DFT results

A Ga atom (bonded to 6 O; 2.54 Å from the defect) at interstitial H (charge -1; as a hydroxyl; nearest metals Ga at 2.4 Å, Ga at 2.5 Å, Ga at 2.7 Å, In at 2.8 Å and Ga at 2.9 Å) in amorphous InGaZnO4 was studied in r²SCAN (remark: such values missed their lab check; a learned potential made the glass; it may ionize in a larger cell; metals trap two of the electrons, and in HSE06 such forms are almost never as stable as charge +1), where its NQCC C_Q for Ga-71 equals -17.8 MHz and its asymmetry parameter η of the electric field gradient tensor equals 0.77.